Calculated properties

RuCo4Al5 [P4/mmm]
functional: DFT (PBEsol)
lowest optical-branch frequency at the BZ center (negative for an imaginary mode): 99.87 1/cm